zinc beryllium selenide Zn3BeSe4 [P-4m2] by r²SCAN => compression modulus 69 GPa
NdOSi3 [P-3m1] by r²SCAN+rVV10 => compression modulus 103 GPa
Al2O3 [Cmc21] by r²SCAN => compression modulus 93 GPa; vs measured: Al2O3 (R-3c): bulk modulus 250 GPa (ceramic, hot-pressed, density 3.92 g/cm3, ultrasonic velocity)
AgCsCuTaTe4 [Pma2] by r²SCAN => compression modulus 14 GPa
lanthanum actinium telluride La3Ac4Te8 [I4/mmm] by r²SCAN+rVV10 => compression modulus 49 GPa
zinc antimonite [P42/mbc] by r²SCAN => compression modulus 54 GPa
BeZn8As6 [P-1] by r²SCAN => compression modulus 64 GPa
scandium indium sulfide ScIn2S4 [P1] by r²SCAN+rVV10 => compression modulus 46 GPa
sodium gallium vanadium oxide Na3GaV2O4 [R-3m] by r²SCAN => compression modulus 84 GPa
Nb3V2O6 [R3] by r²SCAN+U => compression modulus 154 GPa
cesium tellurium iodide [Fm-3m] by r²SCAN+rVV10 => compression modulus 14 GPa
palladium platinum selenide PdPt3Se4 [P42/m] by r²SCAN => compression modulus 129 GPa